Computed values

Cu2ZnSnS3Se (No. 9), +2% isotropic strain within the (001) plane; PBEsol; density of states within about 0.4 eV of the Fermi level: 0.316 states/eV per atom; energy relative to the unstrained cell: 5.049 meV/atom; mean in-plane stress, positive in tension: 2.097 GPa
La4OsRhFe2Si8 (Cm); HSE06; density of states within about 0.4 eV of the Fermi level: 0.304 states/eV per atom
Zr5Se6Te4 (No. 164); r2SCAN+rVV10; density of states within about 0.4 eV of the Fermi level: 0.232 states/eV per atom
Fe2Co2Pd5Au3 (No. 8); HSE06; density of states within about 0.4 eV of the Fermi level: 0.274 states/eV per atom; spin polarisation near the Fermi level: -27.48 %; largest spin moment on one atom: 3.525 μB
Zr2Sn3Se10 (No. 12); LDA; density of states within about 0.4 eV of the Fermi level: 0.169 states/eV per atom
La3GeS2 (C2/m), Immm order; PBEsol; density of states within about 0.4 eV of the Fermi level: 0.373 states/eV per atom
Mn3Co2IrSi6 (No. 12); AM05; density of states within about 0.4 eV of the Fermi level: 0.427 states/eV per atom
PbAs (No. 12); LDA; density of states within about 0.4 eV of the Fermi level: 0.242 states/eV per atom
Pd2PSb2Cl (No. 4); LDA; density of states within about 0.4 eV of the Fermi level: 0.305 states/eV per atom
Fe3PtPdNi7 (No. 47); PBEsol+SOC; density of states within about 0.4 eV of the Fermi level: 0.978 states/eV per atom; largest spin moment on one atom: 2.926 μB; largest orbital moment on one atom, in size: 0.070 μB
Ca3Mo2O7 (No. 139), using the Ca3Mn2O7 cell parameters; LDA; density of states within about 0.4 eV of the Fermi level: 0.335 states/eV per atom
Ti2CrPt9 (No. 123), -3% isotropic strain within the (110) plane; r2SCAN; density of states within about 0.4 eV of the Fermi level: 0.600 states/eV per atom; spin polarisation near the Fermi level: 38.36 %; largest spin moment on one atom: 3.393 μB
PdAgCuS4 (No. 74); WC; density of states within about 0.4 eV of the Fermi level: 0.495 states/eV per atom
Cu2SiSe3 (No. 8), Cm ordering, 50% unlike pairs; r2SCAN; density of states within about 0.4 eV of the Fermi level: 0.251 states/eV per atom; energy relative to the Imm2 order: 95.14 meV/atom
MgSc5Mn3Ni3 (No. 44); r2SCAN; density of states within about 0.4 eV of the Fermi level: 0.839 states/eV per atom; spin polarisation near the Fermi level: -31.82 %; largest spin moment on one atom: 3.788 μB
Ti3NbAl8 (No. 8); WC; density of states within about 0.4 eV of the Fermi level: 0.450 states/eV per atom
TaMnSe5 (P21/m), +1.5% uniaxial strain along [010]; rVV10 (remark: not the ground state); density of states within about 0.4 eV of the Fermi level: 0.402 states/eV per atom; spin polarisation near the Fermi level: 24.24 %; largest spin moment on one atom: 3.460 μB; energy relative to the unstrained cell: 1.671 meV/atom; uniaxial stress, positive in tension: 1.570 GPa
SrLa2Al2Ge4 (No. 1), Cm atomic arrangement; r2SCAN; density of states within about 0.4 eV of the Fermi level: 0.430 states/eV per atom
Ge3Si4C5 (P3m1); OFR2; density of states within about 0.4 eV of the Fermi level: 0.174 states/eV per atom
HfSn3S5Te3 (No. 156); LDA; density of states within about 0.4 eV of the Fermi level: 0.275 states/eV per atom
Al3B3Sb4As2 (P3m1); SG4; density of states within about 0.4 eV of the Fermi level: 0.174 states/eV per atom
NbSn2 (No. 70); r2SCAN; density of states within about 0.4 eV of the Fermi level: 0.494 states/eV per atom
Zr3TiSe2Te6 (P2/m); r2SCAN+D3(BJ) (remark: doubtful: the average over energy may be far from the value at the Fermi level itself, and can even change the other way); density of states within about 0.4 eV of the Fermi level: 0.295 states/eV per atom
Ti5CrMn6 (No. 71), under 7.5 GPa; vdW-DF-C09; density of states within about 0.4 eV of the Fermi level: 0.887 states/eV per atom